First-principles data

DFT (LDA) gives the (11-20) surface of LaNiGe (space group P63/mmc) (8.2 Å film) a work function of 3.84 eV.
DFT-PBEsol predicts that a neutral La vacancy in LaAg4Sn (space group F-43m) (24-atom cell) has a density of states within about 0.4 eV of the Fermi level of 0.298 states/eV per atom.
PET-OMAD-S (machine-learned potential) gives a neutral Hf-on-Nb antisite in Hf2Nb2CN3 (space group P4/mmm) (32-atom cell, from the pure elements) a formation energy of -1.45 eV.
In the lab, CrCsI3 (β, Pbcn) shows an ordered moment of 3.16 μB (for Cr, 1.2 K, neutron diffraction). HSEsol gives orthorhombic CrCsI3 (space group Pbcn) a largest spin moment on one atom of 3.822 μB.
DFT-r2SCAN predicts that a N-for-O substitution (N_{O}) (next to 2 Pt) in orthorhombic PtCa2O4 (space group Pbam) (1 in 16) has a calculated widest gap near the Fermi level of 0.878 eV and a calculated gap between filled and empty levels of 0.878 eV.
DFT-PBEsol gives rhombohedral AlGa2Pd4Ca(10-10) surface (space group R-3m) (5.0 Å film) a surface energy of 1.16 J/m2.
rVV10 gives a Co-for-Ta substitution (Co_{Ta}) (site 2 of 2) in 6R-TaSe2 (space group R3m) (1 in 8) (remark: doubtful) a substitution energy of 1.72 eV.
DFT (LDA) gives neutral N at an interstitial site (N_{i}) in orthorhombic AgPd2Sr5 (space group Fmmm) (32-atom cell) a density of states within about 0.4 eV of the Fermi level of 0.549 states/eV per atom.